With DFT-PBEsol, we obtain for a (110)-oriented surface of indium thallium gallium selenide (InTl2GaSe4) (P2/m) (film 17.0 angstroms in thickness) a conduction band minimum below the vacuum level of 4.47 eV.

With DFT (LDA), we obtain for the Cu2Sb-type AlGeMn (100) surface (film 3.8 angstroms in thickness) a magnetic moment per atom of 0.92 μB/atom.

With DFT-PBE, we obtain for the GeSeSnTe (11-20) surface (R3m) (film 6.4 angstroms in thickness) a theoretical Eg (direct) of 0.895 eV.

With DFT-PBEsol, we obtain for In substituting for Si (next to 5 Ge, 1 Mo and 4 W) in MoW3Ge4Si4 (I4mm) (25% In) a length of lattice vector a of 4.645 Å, a c-axis lattice parameter of 16.51 Å, an average bond length at the dopant site (10 nearest neighbors) of 2.766 Å and a volume change per atom of 5.194 %.